DFT results

Q: What does r²SCAN give for Ge2ZrTiO8 in P2 (-0.75% biaxial strain in the (001) plane)?
A: The theoretical lowest direct bandgap is 3.234 eV.

Task: estimate the GFN1-xTB (tight binding) result for carborundum in No. 186 (+1% biaxial strain in the (0001) plane, other dimensions held).
Answer: theoretical lowest direct bandgap 3.018 eV
When unstrained SiC (cubic, F-43m) is measured, the smallest direct gap is 6.0 eV (300 K).

Q: What does HSEsol give for ScYAl2O6 in R32 (at 6 GPa)?
A: The theoretical lowest direct bandgap is 5.912 eV.

Q: What does LDA give for SbTaCl8 in No. 10?
A: The theoretical lowest direct bandgap is 0.659 eV.